optB88-vdW//rev-vdW-DF2 run on the reaction HF* → F* + H* on Ru(0001) precovered with 3.9 CO per nm², 1.02 nm² cell (remark: the same calculation in rev-vdW-DF2 missed its lab check on clean surfaces' barriers; any barrier to entering the layer is left out) finished: energy of the transition state relative to the gas-phase reactant = 0.13 eV
optB88-vdW//rev-vdW-DF2 run on the reaction CH3CH2OH* → CH3CHOH* + H* on Mo(110) precovered with 10.7 F per nm², 1.12 nm² cell (remark: the same calculation in rev-vdW-DF2 missed its lab check on clean surfaces' barriers; the layer has a lower arrangement that the search missed; the barrier may be too high, as the path starts above the reactants' lowest state; the layer rearranges into a higher form than its reference, and a lower one may exist; any barrier to entering the layer is left out) finished: energy of the transition state relative to the gas-phase reactant = -0.01 eV